Computed values

[DFT (LDA)] TiHf2NbO8 in Pmmm (remark: doubtful): N(E) within ~0.4 eV of EF = 0.315 states/eV per atom
[revTPSS] Mg5Hg3 in P63/mcm, No. 193, [1-100], [11-20] shear strain component = +4.5% (remark: doubtful): N(E) within ~0.4 eV of EF = 0.316 states/eV per atom
[MS2] Bi8Se3S in P3m1, No. 156: N(E) within ~0.4 eV of EF = 0.424 states/eV per atom
[PW91] CrTiCAs in R3m, No. 160: N(E) within ~0.4 eV of EF = 0.807 states/eV per atom
[DFT (LDA)] HfTi3Si4 in Pm, No. 6, [100], [010] shear strain component = +1.5%: N(E) within ~0.4 eV of EF = 0.371 states/eV per atom, E_strain = 1.720 meV atom⁻¹, τ_shear = 2.481 GPa
[PBE+D3(BJ)] W2MoReS8 in P3m1, +2.4% uniaxial strain along [11-20], other dimensions held: N(E) within ~0.4 eV of EF = 0.258 states/eV per atom, E_strain = 5.236 meV atom⁻¹, uniaxial stress σ (positive in tension) = 3.887 GPa
[DFT-PBEsol] VMn3O8 in Pmmm: N(E) within ~0.4 eV of EF = 0.290 states/eV per atom, spin polarisation near the Fermi level = 13.75 %, largest local spin magnetic moment μ_spin = 2.640 Bohr magnetons
[DFT-r2SCAN] Pb2Si6CGe7 in P3m1, No. 156: N(E) within ~0.4 eV of EF = 0.183 states/eV per atom
[DFT (LDA)] In2Al4As4BiP in P3m1, at 1.5 GPa: N(E) within ~0.4 eV of EF = 0.154 states/eV per atom
[DFT (LDA)] W3ReSe8 in P-6m2, -1.6% uniaxial strain along [11-20]: N(E) within ~0.4 eV of EF = 0.243 states/eV per atom
[DFT (LDA)] Fe3Co2Ni in P2/m, +2% biaxial strain in the (100) plane, other dimensions held: N(E) within ~0.4 eV of EF = 0.981 states/eV per atom, spin polarisation near the Fermi level = -64.91 %, largest local spin magnetic moment μ_spin = 2.759 Bohr magnetons
[DFT-PBEsol] Ga2NAs in Pm, No. 6, lattice fixed to that of Ga2NP: N(E) within ~0.4 eV of EF = 0.086 states/eV per atom
[TPSS] RuNiAl2 in Pmmm, No. 47, ordering with P4/mmm symmetry, 33% of pairs unlike: N(E) within ~0.4 eV of EF = 0.371 states/eV per atom, E − E(Cmmm ordering) = 23.22 meV atom⁻¹
[DFT-PBEsol] TiVO4 in P-421m, No. 113, -3% uniaxial deformation along [001]: N(E) within ~0.4 eV of EF = 0.391 states/eV per atom, spin polarisation near the Fermi level = 73.00 %, largest local spin magnetic moment μ_spin = 0.690 Bohr magnetons, E_strain = 10.76 meV atom⁻¹, uniaxial stress σ (positive in tension) = -11.51 GPa
[DFT-PBE] La2Ni7 in R-3m, +2% biaxial strain in the (0001) plane: N(E) within ~0.4 eV of EF = 0.966 states/eV per atom
[TPSS] TaVN2 in P-6, No. 174 (remark: doubtful): N(E) within ~0.4 eV of EF = 0.244 states/eV per atom
[PW91] tetragonal bilayer strontium ruthenate: N(E) within ~0.4 eV of EF = 0.399 states/eV per atom, spin polarisation near the Fermi level = -27.19 %, largest local spin magnetic moment μ_spin = 1.227 Bohr magnetons
[WC] RuZrMo4N6 in P3m1, No. 156, lattice fixed to that of HfZrMo4N6: N(E) within ~0.4 eV of EF = 0.567 states/eV per atom
[DFT-r2SCAN] Sn4Ge3Si5 in Cm, No. 8, -1% (010) biaxial strain: N(E) within ~0.4 eV of EF = 0.043 states/eV per atom
[DFT-PBEsol] VFe in Cmmm, No. 65, lattice fixed to that of MoFe: N(E) within ~0.4 eV of EF = 1.073 states/eV per atom, largest local spin magnetic moment μ_spin = 1.907 Bohr magnetons; vs expt.: unstrained VFe (Pm-3m): ordered moment 0.91 μB (for Fe, ordered alloy, average Fe moment)
[DFT-PBEsol] Ti2VCN2 in C2, No. 5, C2-ordered: N(E) within ~0.4 eV of EF = 0.370 states/eV per atom, E − E(Immm ordering) = -15.85 meV atom⁻¹
[DFT-PBE] Ga4Al2N3P3 in Cm, -4.5% biaxial strain in the (100) plane: N(E) within ~0.4 eV of EF = 0.040 states/eV per atom
[LAK] Ni7Al2Ga2 in P-6m2: N(E) within ~0.4 eV of EF = 0.630 states/eV per atom
[DFT (LDA)] MoS2 in P21/m: N(E) within ~0.4 eV of EF = 0.334 states/eV per atom